Compound; Space group; Theory; Weighted surface energy of the Wulff shape [J/m2]; Wulff area ratio A_{hkl}/A_total for the dominant form [%]; Wulff shape flatness; Wulff shape elongation; Sphericity of the Wulff shape; ΔEf (5 nm particle) [eV atom⁻¹]
BaPd2Al3; P6/mmm; r2SCAN+rVV10; 1.062; 30; 1; 1.16; 0.97; -0.444
ZrIrIn; P-62m, no. 189; r2SCAN+rVV10; 1.91; 52; 1.206; 1; 0.96; -0.448